Simulation summary

r²SCAN+rVV10 on rescaled rev-vdW-DF2 geometries gives subsurface boron occupying an interstitial position in Mo(111) (areal boron concentration 1.9 nm⁻², lowest-energy configuration with the atom in the first 2.15 Å below the surface) (remark: the same calculation in rev-vdW-DF2 missed its lab check on pure metals; a host atom moved far off its site) an incorporation energy of B with μ_B = E(BH₃) − 3/2 E(H₂) (gas-phase molecules, negative when exothermic) of -0.17 eV and a ΔE vs. B(ads) of 1.05 eV.